Calculated properties

Crystal, System, Method, Result
"titanium-doped HfO2, orthorhombic, space group Pbcn (No. 60), 12.5% cation-site doping", "in-plane cell vectors of the polar phase's (001) plane scaled by -2% biaxial strain, own orientation of lowest energy, one special quasi-random Hf28Ti4O64 cell", r2SCAN+rVV10, "V per cation 35.40 Å^3; (σxx + σyy)/2 with z along the plane normal, tensile positive -1.6 GPa"
"antipolar orthorhombic (Pbca) HfO2 with La on 6.25% of the cation sites and compensating vacancies on 1.56% of the O sites, the dopants filling adjacent cation planes in turn normal to the polar phase's b axis", fully relaxed Hf30La2O63 supercell, r2SCAN+rVV10, V per cation 33.58 Å^3
In/Y co-doped rocksalt AlN with 16.7% In and 16.7% Y on the cation sites, "relaxed lattice parameters and positions (zero stress), one Al32In8Y8N48 SQS, no configurational averaging", r2SCAN+rVV10, V per cation 20.57 Å^3
planar-constrained hexagonal h-AlN doped with Hf on 6.25% of cation sites and charge-balanced by 2.08% cation vacancies, "in-plane cell vectors of the wurtzite phase's (0001) plane scaled by +1% biaxial strain, one special quasi-random Al44Hf3N48 cell", r2SCAN+rVV10, "V per cation 19.26 Å^3; c/a ratio 1.396; (σxx + σyy)/2 with z along the plane normal, tensile positive -22.6 GPa"